amorphous Al2O3 film surface with an areal OH density of 7.2/nm², reaction Zr(NMe2)4 → Zr(NMe2)3* + NMe2* (Zr(NMe2)4 = tetrakis(dimethylamido)zirconium), supercell area of 1.11 nm² / rev-vdW-DF2//r²SCAN+rVV10 (remark: r2SCAN+rVV10 missed its lab check on barriers; crowded by its periodic images; includes a surface proton's move; one patch of a glass that a learned potential made; other bonds change too; the saddle may be that of another motion; the slab has a lower form) / activation barrier (from the adsorbed state): 1.00 eV
MFM capacitor at V = 0 (film: Pca21 Hf0.5Zr0.5O2 (001), both electrodes: Mo (110)), 8 cation planes thick, ordered alloy, bcc Mo strained to fit the film, abrupt single-domain model, polarization counted from cubic fluorite, with W in place of all the outermost cations and 1 O added for each outermost cation at its top interface, polarized away from the top interface / r²SCAN+rVV10 (remark: not checked against measurements; the film became distorted at an interface) / out-of-plane polarization in the film's middle as a share of the bulk's: 83 %
MoSi2-type Ti2Pd, cell and coordinates from the r²SCAN meta-GGA / r²SCAN+SOC + Boltzmann transport with a constant mean free path (remark: not checked against measurements) / transverse orbital magnetoresistance Δρ/ρ (averaged over three axes, with field times mean free path at 100 T nm): 0.48 % / transverse orbital magnetoresistance Δρ/ρ (averaged over three axes, with field times mean free path at 1000 T nm): 19 % / longitudinal orbital magnetoresistance Δρ/ρ (averaged over three axes, with field times mean free path at 100 T nm): 0.29 % / longitudinal orbital magnetoresistance Δρ/ρ (averaged over three axes, with field times mean free path at 1000 T nm): 11 %
the gas-phase dissociation RuBr(CO)4⁻ → Ru(CO)4⁻ + Br / ωB97M-V//ωB97X-D3(BJ) (remark: not checked against measurements) / dissociation energy at 0 K: 3.39 eV
Ru2 Si1 in Pnma, orthorhombic, ruthenium vacancy defect, 4c ruthenium site, first neighbor a silicon atom 2.45 Å away / PBEsol + dilute-defect thermodynamics (remark: not checked against measurements) / effective formation energy at low temperature (stoichiometric crystal): 1.86 eV
elementary step AlH2Br* → AlHBr* + H* on the Al-terminated (110) surface of γ-TiAl / rev-vdW-DF2 (remark: this method missed its lab check; a bond is so stretched that an adsorbate may be little more than its pieces) / activation barrier from the adsorbed reactant: 0.15 eV
α-cristobalite SiO2(101) with 4.9 single silanols per nm², band of the Si-O stretch of OH bonded to Si (mixed with the motion of the slab's own bonds; one mode per cell) at the reacting site after the step Mo(CO)6 → Mo(CO)5* + CO, 1.6 nm² cell / PBEsol (remark: not checked against measurements; the product may have lower forms; rough, from few k-points) / infrared intensity (per cell, summed over both in-plane directions): 38 km/mol
β-Ga2O3 (C2/m) with substitutional Si_Ga at a concentration of 1.6×10²¹ cm⁻³ (4.17% of Ga sites), periodic neutral impurity centers of C1h symmetry, 4 O in the first coordination shell, pristine r2SCAN lattice vectors, non-SOC calculation / LAK on r²SCAN geometries (remark: the same calculation in HSE06 missed its lab check) / computed change in the band gap (undoped host with as many electrons in jellium): -0.009 eV / rise of the absorption edge (undoped host with as many electrons in jellium): 1.345 eV / optical effective mass (undoped host with as many electrons in jellium): 0.482 m_e / unscreened plasma energy (undoped host with as many electrons in jellium): 2.13 eV
C substituting for one Ru atom at a depth of 4.2 Å in Ru(0001), C displaced from the lattice site after relaxation / RPBE on rescaled rev-vdW-DF2 geometries (remark: the same calculation in rev-vdW-DF2 missed its lab check on pure metals) / substitution energy (C taken from gaseous CH4 minus 2 H2, Ru returned to solid Ru): 4.64 eV
cubic GaP, zirconium dopant on a gallium site, q = +1, n_def = 1 × 10²⁰ cm⁻³, no scattering by free carriers / PBEsol (partly with r²SCAN force constants) + T-matrix and Boltzmann transport (remark: the same calculation in r2SCAN missed its lab check on dopants that give free carriers; the defect's scattering is probably a little low; from a small supercell, whose images affect the defect strongly) / reduction of the lattice thermal conductivity at 300 K: 65 % / added thermal resistivity at 300 K: 19 m K/kW
MoCl(CO)2 → Mo(CO)2 + Cl (gas phase) / B2GP-PLYP-D3(BJ)//ωB97X-D3(BJ) (remark: not checked against measurements; a ground state's spin is unsure) / bond dissociation energy at 0 K: 4.17 eV
SiO2 (amorphous, Si:OH = 6:1, model formula Si36O75H6), one H2 molecule, at the critical doorway of a single cell, a ring made of 9 Si and 9 O, centred 1.98 Å from the nearest atom in the unperturbed glass structure, closest approach (H–H) of 2.04 Å / r²SCAN on r²SCAN+rVV10 geometries (remark: not checked against measurements; the glass is a bond-switching model) / barrier to permeation (highest point of the easiest path through the glass, relative to the free gas): 0.55 eV / barrier to diffusion (highest point of the easiest path through the glass, relative to the lowest site): 0.58 eV
amorphous HfO2 film surface with an areal OH density of 6.7/nm², reaction O-H* + Ru(EtCp)2 → O-Ru(EtCp)* + EtCpH (Ru(EtCp)2 = bis(ethylcyclopentadienyl)ruthenium) at a full inhibitor layer of acetic acid (bound by AcOH + OH* → C2H3O2* + H2O; 6.7 per nm²), less one molecule per cell,, supercell area 1.19 nm², p_gas = 10 Pa / transition-state theory on r²SCAN+rVV10 (remark: not checked against measurements; a surface atom is drawn up, over an unknown barrier; an unconfirmed saddle; one patch of a glass that a learned potential made; other bonds change too; with estimated vibrations) / log10 of the net rate per site in s⁻¹, ignoring competing reactions (150 °C): -25.5 / log10 of the net rate per site in s⁻¹, ignoring competing reactions (250 °C): -20.5 / log10 of the net rate per site in s⁻¹, ignoring competing reactions (350 °C): -17.4
Si self-diffusion along the Σ9 (221)[1-10] symmetric tilt grain boundary in diamond-cubic Si, net charge 0 e / HSE06 (remark: not checked against measurements; a lower path may exist) / migration barrier of the Si self-interstitial (along [1-10]): 0.49 eV / migration barrier of the Si self-interstitial (along [11-4]): 1.30 eV
thermal ALD of Rh on Rh(111) from Rh(MeCp)(chd), then H2, doses: 10 Pa for 2 s then 100 Pa for 10 s, with 5 s purges, chd: 1,3-cyclohexadiene / a mean-field microkinetic model on r²SCAN+rVV10//rev-vdW-DF2 (worse than guessing on published processes) (remark: this model missed its lab check; the model has no sink for the precursor's carbon, so any that stays limits growth; the slab's lower magnetic state isn't used) / lowest temperature of the ALD window (scanned from 50 to 400 °C): 300 °C
gaseous Ti(NH2)(NMe2)2⁻, triplet, anion of: amidobis(dimethylamido)titanium / ωB97M-V//ωB97X-D3(BJ) (remark: the singlet is spin-contaminated, so the true gap may differ much; a ground state's spin is unsure; the ion is at best metastable) / electronic energy of the singlet relative to the triplet: 0.03 eV